DFT results

Formula, Symmetry, Functional, Result
Hf2Co2Ni5, C2/m, r2SCAN meta-GGA, volume 12.6 Å³/atom
Rb6IBr2Cl3, C2/m, r²SCAN + SOC, r2SCAN gap with the coupling 4.33 eV
In2Ga3Bi, #12, r2SCAN meta-GGA, colour CIELAB (L*) 89; colour CIELAB (a*) 0.00; colour CIELAB (b*) -1; colour CIELAB (C*) 1
MnNiAu, #44, r2SCAN meta-GGA, states at the Fermi level per eV per atom of its element (Mn 3d) 0.21; states at the Fermi level per eV per atom of its element (Ni 3d) 0.36; states at the Fermi level per eV per atom of its element (Au 5d) 0.053